Simulation summary

Within MGGAC, PbLa2ZrO6 (R32) is found to have a conduction-band effective mass of 1.60 mₑ.

In2Se (indium(I) selenide) (P63/mmc) was studied in BEEF-vdW, where its electronic density of states near the Fermi level (within about 0.2 eV) equals 0.327 states/eV per atom.

CdSnAs2 (cadmium tin arsenide) (Pmm2) was studied in DFT (LDA) (remark: doubtful: it includes the strain energy of another functional's geometry), where its ΔE vs. I-42d order equals 24.20 meV/atom.

Li3ScAs2 (P-3m1) was studied in DFT-PBEsol (remark: without LO-TO splitting), where its highest optical phonon frequency at Γ equals 480 cm^-1.

Within DFT-PBEsol, CeGa (Pm-3m) is found to have a density of 7.594 g/cm^3, a nearest-neighbor distance averaged over all atoms of 3.100 angstrom, a lattice parameter a of 3.580 angstrom and a minimum Ga–neighbor distance d_min of 3.100 angstrom.

Within BEEF-vdW, Ruddlesden–Popper Sr3V2O7 (+3.6% uniaxial strain along [100]) is found to have a calculated bandgap energy of 0.00 eV.

NiCoSe3 (Cmc21) was studied in mBEEF, where its electronic density of states near the Fermi level (within about 0.2 eV) equals 0.598 states/eV per atom.

BaNdMn2O6 (P4/mmm) was studied in DFT-PBEsol, where its magnetic moment per atom equals 1.00 μ_B/atom.

Within DFT-PBEsol, Cd5Cu (Cmmm) (at 2 GPa) is found to have a calculated bandgap energy of 0.00 eV.

Fe4PtMn4 (I4/mmm) was studied in mBEEF (remark: doubtful: it includes the strain energy of another functional's geometry), where its formation energy per atom equals 0.06 eV/atom.

Within optB88-vdW, CsRbBrI (P4/mmm) (-1% uniaxial strain along [100]) (remark: without LO-TO splitting) is found to have a highest optical phonon frequency at Γ of 100 cm^-1.

CrVO4-type gallium phosphate was studied in DFT-r2SCAN, where its θ_D from elastic constants equals 658.9 K.